formula, symmetry, method, volume [Å³ per atom]
Pd4In, "Imma, no. 74", hybrid DFT (HSE06), 16.0